First-principles data

AM05 gives Cr2SbTe (P-6m2) (+1.2% biaxial strain in the (0001) plane) a N(E) within ~0.2 eV of E_F of 0.604 states/eV per atom, an average Fermi velocity of 4.115 10⁵ m/s, a spin polarization ratio near the Fermi energy of 30.01 %, a maximum local spin moment of 2.870 μB, a strain energy per atom of 2.781 meV atom⁻¹ and a mean in-plane normal stress in the tension-positive convention of 1.835 GPa.
MACE-MPA-0 (machine-learned potential) gives ordered Ga0.5Al0.5Sb (Pmc21) (+1.8% shear strain between [100] and [010]) a lowest ω_opt(Γ) (< 0 if imaginary) of 44.49 cm-1.
PBEsol gives NbGaPb2O6 (P4/mmm) (+0.5% biaxial strain in the (100) plane) a volume per atom of 13 Å^3/atom.
PBEsol gives CoAgCu2 (R-3m) a crystallographic density D_x of 9.686 g/cc, a mean NN distance of 2.520 angstrom, an a of 2.619 angstrom, a cell length c of 25.45 angstrom and an average Co-site bond length (12 nearest neighbors) of 2.553 angstrom.
PBEsol gives PdCo2 (P-3m1) (-1% biaxial strain in the (0001) plane) a total magnetic moment per atom of 1.2 μ_B/atom.
r²SCAN predicts that K2NiF4-type ZrSr2O4 (+1% uniaxial strain along [110]) has a volume per atom of 16 Å^3/atom.
LDA predicts that Al3As2Sb (I-4m2) has a bulk modulus K of 67 GPa.
r²SCAN gives Sn2Au3Ni3 (R-3m) a volume per atom of 16 Å^3/atom.
SevenNet-l3i5 (machine-learned potential) predicts that Li2NbSbO6 (R-3) has a lowest ω_opt(Γ) (< 0 if imaginary) of 125.3 cm-1.
PBEsol predicts that Bi2Na3PS6 (P-3m1) has a formation energy from the elements of -0.7 eV atom⁻¹.
PBEsol predicts that PdCo6 (P-3m1) (+1.5% biaxial strain in the (0001) plane, other dimensions held) has a computed band gap of 0.0 eV.
PBEsol predicts that B1 LaN (+3% biaxial strain in the (001) plane) (remark: without LO-TO splitting) has a top zone-centre optical mode of 96 cm-1.